Computed values

DFT (r2SCAN) gives Ti$_5$TaCo$_4$ (space group P4/mmm, No. 123) a bulk modulus of 158 GPa.
DFT (r2SCAN) gives Ti8Nb (space group I4/mmm) a bulk modulus of 118 GPa.
DFT (r2SCAN) predicts that PrPt$_3$In$_2$ (space group Pnma, No. 62) has a bulk modulus of 125 GPa.
r2SCAN+rVV10 gives SrSi$_6$N$_8$ (space group Imm2, No. 44) a bulk modulus of 165 GPa.
r2SCAN+rVV10 predicts that KSn3As3 (space group Pnma) has a bulk modulus of 23 GPa.
DFT (r2SCAN) gives chalcopyrite BeSnAs2 (space group I-42d) a bulk modulus of 68 GPa.
DFT (r2SCAN) predicts that MnRuGa2 (space group P4/mmm) has a bulk modulus of 158 GPa.
DFT (r2SCAN) gives CaGe(BO$_3$)$_2$ (space group R$\bar{3}$, No. 148) a bulk modulus of 143 GPa.
r2SCAN+rVV10 gives LaPd5Sb (space group R-3) a bulk modulus of 140 GPa.
DFT (r2SCAN) gives Ba$_4$Nd$_2$Cu$_6$O$_{13}$ (space group Pmmm, No. 47) a bulk modulus of 108 GPa.
DFT (r2SCAN) predicts that MnGaB (space group Cmmm, No. 65) has a bulk modulus of 124 GPa.
DFT (r2SCAN) gives rubidium hexafluorohafnate (space group P$\bar{3}$m1, No. 164) a bulk modulus of 28 GPa.